Computed values

| compound | symmetry | case | theory | remark | result |
|---|---|---|---|---|---|
| sub-stoichiometric tetragonal ZrO₂ (P42/nmc) with 3.12% uncompensated vacancies on O sites | - | clamped to the polar phase's (001) plane at +2% biaxial strain, in its own lowest orientation, Zr32O62 cell | r2SCAN+rVV10 | the atoms moved further after the cell was relaxed, which leaves some stress | ρ 5.823 g/cm³ |
| solid C9H18N3O6Sb (SMILES CN(C)C(=O)[O][Sb]([O]C(=O)N(C)C)[O]C(=O)N(C)C) | - | molecular crystal, space group P21/c, 4 formula units per primitive cell | rev-vdW-DF2 | - | ρ 1.868 g/cm³; unit cell dimension along the unique axis 14.121 angstrom |
| Pca2₁ Hf₀.₅Zr₀.₅O₂ | - | (101) film at -2% biaxial strain, one quasi-random Hf16Zr16O64 cell | r2SCAN+rVV10 | - | ρ 8.463 g/cm³; ω_eff of the polar phonons 323 cm^-1 |
| solid In(C7H9O2)3 (C7H9O2 has SMILES CC(=O)C1=C([O-])CCC1) | - | molecular crystal, space group P21/c, 4 formula units per primitive cell, hypothetical packing copied from the Al analogue | rev-vdW-DF2 | - | ρ 1.638 g/cm³; unit cell dimension along the unique axis 15.727 angstrom |
| Sc-substituted m-phase HfO₂ (P21/c) with a Sc cation fraction of 6.25% and a compensating O-vacancy fraction of 1.56% | - | stress-free, one quasi-random Hf30Sc2O63 cell | r2SCAN+rVV10 | - | ρ 9.774 g/cm³; ω_eff of the polar phonons 347 cm^-1 |
| wurtzite AlN with Li on 8.33% of the cation sites and V on 8.33% of the cation sites | - | stress-free, one quasi-random Al40Li4V4N48 cell | r2SCAN+rVV10 | only r2SCAN+rVV10 found the lowest electronic state | ρ 3.264 g/cm³ |
| polar orthorhombic (Pca21) ZrO₂ with Ga on 6.25% of the cation sites and compensating vacancies on 1.56% of the O sites | - | (001) film at +1% biaxial strain, one quasi-random Zr30Ga2O63 cell | r2SCAN+rVV10 | - | ρ 5.891 g/cm³; ω_eff of the polar phonons 274 cm^-1 |
| Al₃V | I4/mmm | Al randomly substituted for V, D022 structure, 6.2 per 100 lattice sites, or 25% of the V sites | GGA-PBEsol | - | mass density 3.52 g/cm³; volume change relative to the perfect crystal with the same number of lattice sites (uncertainty at least 0.5 percentage points) 3.1 % |
| monoclinic P21/c ZrO₂ doped with 3.12% Ce on the cation sites | - | stress-free, one quasi-random Zr31CeO64 cell | r2SCAN+rVV10 | - | ρ 5.875 g/cm³; ω_eff of the polar phonons 345 cm^-1 |
| wurtzite AlN alloyed with Fe at 4.17% of the cation sites | - | stress-free, one quasi-random Al46Fe2N48 cell | r2SCAN+rVV10 | - | ρ 3.360 g/cm³; effective polar phonon frequency perpendicular to c 672 cm^-1; effective polar phonon frequency along the c axis 617 cm^-1 |
| yttrium and tantalum co-doped ZrO₂, monoclinic P21/c polymorph, 6.25% and 6.25% of cation sites respectively | - | clamped to the polar phase's (001) plane at +2% biaxial strain, in its own lowest orientation, one quasi-random Zr28Y2Ta2O64 cell | r2SCAN+rVV10 | - | ρ 6.039 g/cm³; ω_eff of the polar phonons 343 cm^-1 |
| tetragonal P42/nmc ZrO₂ with Sr substituting 3.12% of the cation sites and charge-compensating vacancies on 1.56% of the O sites | - | clamped to the polar phase's (001) plane at -1% biaxial strain, in its own lowest orientation, one quasi-random Zr31SrO63 cell | r2SCAN+rVV10 | - | ρ 6.066 g/cm³; ω_eff of the polar phonons 211 cm^-1 |
| IrAl | Pm3̄m | Al randomly substituted for Ir, 2.8 per 100 lattice sites, or 6% of the Ir sites | GGA-PBEsol | - | mass density 12.9 g/cm³; volume change relative to the perfect crystal with the same number of lattice sites (uncertainty at least 0.5 percentage points) 0.7 % |
| Ta₂N | P3̄m1 | Si randomly substituted for Ta, 3.0 per 100 lattice sites, or 5% of the Ta sites | GGA-PBEsol | many defects may have changed form on relaxing | mass density 15.3 g/cm³; volume change relative to the perfect crystal with the same number of lattice sites (uncertainty at least 0.5 percentage points) -0.6 % |
| CoSi | P2₁3 | Co randomly substituted for Si, 6.2 per 100 lattice sites, or 12% of the Si sites, begun with parallel moments | GGA-PBEsol | - | mass density 7.14 g/cm³; volume change relative to the perfect crystal with the same number of lattice sites (uncertainty at least 0.5 percentage points) 0.1 % |
| Al-substituted m-phase Hf₀.₅Zr₀.₅O₂ (P21/c) with an Al cation fraction of 12.5% and a compensating O-vacancy fraction of 3.12% | - | clamped to the polar phase's (001) plane at +2% biaxial strain, in its own lowest orientation, one quasi-random Hf14Zr14Al4O62 cell | r2SCAN+rVV10 | - | ρ 7.441 g/cm³; ω_eff of the polar phonons 346 cm^-1 |
| polar orthorhombic (Pca21) ZrO₂ with Cd on 9.38% of the cation sites and compensating vacancies on 4.69% of the O sites | - | stress-free, one quasi-random Zr29Cd3O61 cell | r2SCAN+rVV10 | the polar phase is strongly distorted | ρ 6.003 g/cm³; ω_eff of the polar phonons 250 cm^-1 |
| amorphous Pd2Si | - | melt-quenched | GGA-PBEsol | a learned potential made the glass | ρ 9.29 g/cm³; volume change from the P-62m crystal with as many atoms (uncertain by 0.5 points or more) 3.4 % |
| monoclinic P21/c Hf₀.₂₅Zr₀.₇₅O₂ doped with 3.12% Ge on the cation sites | - | stress-free, one quasi-random Zr24Hf7GeO64 cell | r2SCAN+rVV10 | - | ρ 6.762 g/cm³; ω_eff of the polar phonons 348 cm^-1 |
| solid Ni(C12H28NP2Se2)2 (C12H28NP2Se2 has SMILES CC(C)P(=[Se])(N=P([Se-])(C(C)C)C(C)C)C(C)C) | - | molecular crystal, space group P-1, 2 formula units per primitive cell | rev-vdW-DF2 | - | ρ 1.642 g/cm³ |
| polar orthorhombic (Pca21) Hf₀.₅Zr₀.₅O₂ with Ho on 6.25% of the cation sites and compensating vacancies on 1.56% of the O sites | - | stress-free, one quasi-random Hf15Zr15Ho2O63 cell | r2SCAN+rVV10 | - | ρ 8.252 g/cm³; ω_eff of the polar phonons 303 cm^-1 |
| Cr-substituted m-phase HfO₂ (P21/c) with a Cr cation fraction of 12.5% and a compensating O-vacancy fraction of 3.12% | - | stress-free, one quasi-random Hf28Cr4O62 cell | r2SCAN+rVV10 | - | ρ 9.491 g/cm³; ω_eff of the polar phonons 353 cm^-1 |
| tetragonal (P42/nmc) HfO2 with Sc on 6.25% of the cation sites and compensating vacancies on 1.56% of the O sites | - | clamped to the polar phase's (111) plane at +1% biaxial strain, in its own lowest orientation, one quasi-random Hf30Sc2O63 cell | r2SCAN+rVV10 | the tetragonal cell is distorted, and is tetragonal only on average | ρ 10.104 g/cm³; ω_eff of the polar phonons 248 cm^-1 |
| monoclinic (P21/c) ZrO2 with Ce on 6.25% of the cation sites | - | stress-free, one quasi-random Zr30Ce2O64 cell | r2SCAN+rVV10 | - | ρ 5.903 g/cm³; ω_eff of the polar phonons 340 cm^-1 |